Calculated properties

lithium orthothiosilicate (Li$_4$SiS$_4$) (Pnma) by r2SCAN meta-GGA => average volume per atom 18.1 Å³ per atom
antimonselite (diantimony triselenide) by r²SCAN+rVV10 => m$_h$* along the heaviest direction 2.93 mₑ, VB1–VB2 splitting at the VBM 0.24 eV, minimum energy separation to the next conduction band for states near the CBM 0.00 eV, closest approach in energy of the top valence band to the next lower band around the VBM 0.00 eV, splitting between the spin-up and spin-down conduction band minima 0.00 eV, energy separation between the VBM and the opposite-spin valence band edge 0.00 eV